| crystal | space group | case | method | remark | result |
|---|---|---|---|---|---|
| CdRb2F4(001) | #139 | t_film = 13.8 Å | PBEsol | - | surface energy σ 0.2 J m-2 |
| ZrS2Br2 | #2 | free-standing 2D crystal, number of layers: 4 | HSE06+D3(BJ) | doubtful: the cell may not be fully relaxed | calculated band gap 2.3 eV |
| Fe5Ag3PtNi | Pmm2 | - | GAM | - | N(E) within ~0.4 eV of E_F 0.807 states/eV per atom; spin polarisation near the Fermi level -66.78 %; maximum atom-resolved spin moment 3.031 μ_B |
| Ag3SiTe4 | I-42m | Al substituting for Si, 1 in 5 | PET-OMAD-S (machine-learned potential) | - | substitution energy -0.6 eV |
| Ni4Au2Si7 | C2/m | (001) surface, 22.4 Å film | r2SCAN | - | WF 4.9 eV |
| La2TiMn3B4 | C222 | - | r2SCAN | doubtful: it includes the strain energy of another functional's geometry | formation energy -0.2 eV per atom |
| PtSnS3Te | #8 | arsenic replacing tellurium (AsTe) (site 1 of 2), 1 of 4 replaced | rVV10 | - | substitution energy 0.5 eV |
| TiTl2FCl4 | #123 | selenium replacing chlorine (SeCl), 1 of 16 replaced | HSE06 | - | substitution energy 1.8 eV |
| CrIr2Zn | P4/mmm | neutral H interstitial, 32-atom cell, from the pure elements | r2SCAN | - | formation energy E_f 0.3 eV |
| Ti3SiC | #63 | zirconium replacing titanium (ZrTi) (14-fold site), 1 of 18 replaced | PET-OMat-S (machine-learned potential) | - | substitution energy 0.3 eV |
| Ca3PBr2Cl | #123 | - | mBEEF | - | conduction-band effective mass 0.48 m_0 |
| CoRuHfSc | #216 | nickel replacing cobalt (NiCo), 1 of 8 replaced | r²SCAN+rVV10 | doubtful: the cells may be in different spin or electronic states, so their differences needn't come from the stated change | substitution energy -1.1 eV |
| SrPdRhGe2 | I-4m2 | neutral Ge-on-Pd antisite, 25-atom cell | vdW-DF | - | N(E) within ~0.4 eV of E_F 0.539 states/eV per atom |
| Ca2Pt4AuSn3 | P-4m2 | neutral Pt vacancy (site 1 of 3), 30-atom cell | r2SCAN | - | N(E) within ~0.4 eV of E_F 0.436 states/eV per atom |
| WRb3O3F3 | #146 | phosphorus replacing oxygen (PO), 1 of 9 replaced | M05-2X | - | calculated E_gap (HOMO-LUMO) 3.862 eV; net magnetic moment of the simulation cell (spin only) 1 μ_B; maximum atom-resolved spin moment 0.403 μ_B |
| Mn3Cd2O8 | #12 | nitrogen replacing oxygen (NO) (site 1 of 3), 1 of 16 replaced | PBEsol+DMFT | not the ground state | max. long-lived d moment (PM state) 2.962 μ_B; maximum equal-time d-shell moment 3.158 μ_B |
| SnSr4S5 | #87 | - | PBEsol | - | calculated band gap 1.6 eV |
| Ti15TaN8 | #44 | - | r²SCAN+SOC | - | N(E) within ~0.4 eV of E_F 0.459 states/eV per atom |
| RuLa2CaO6 | #14 | neutral antisite calcium on the ruthenium sublattice (CaRu), 40 atoms per supercell | r²SCAN+D3(BJ) | - | net magnetic moment of the simulation cell (spin only) 8 μ_B; maximum atom-resolved spin moment 1.698 μ_B |
| Ga2TiF8 | #12 | - | HISS+SOC | - | calculated lowest direct bandgap 3.926 eV; hole effective mass (harmonic mean over directions) 1.310 m_0 |
| MgPt5Al2 | I4/mmm | - | MACE-MPA-0 (machine-learned potential) | - | bulk modulus B 172 GPa |
| SnCoTi | #62 | cadmium replacing tin (CdSn), 1 of 8 replaced | HISS | doubtful: the average over energy may be far from the value at the Fermi level itself, and can even change the other way | N(E) within ~0.4 eV of E_F 0.355 states/eV per atom |
| CaSnO3 | R-3 | Ir substituting for Sn, 1 in 8 | r2SCAN | doubtful: the run may have ended in a false, metastable or unconverged electronic or spin state | maximum atom-resolved spin moment 0.557 μ_B |
| Pb2IrNaO6 | #146 | vanadium replacing lead (site 1 of 2), 1 of 6 replaced | PBEsol | - | N(E) within ~0.4 eV of E_F 0.428 states/eV per atom |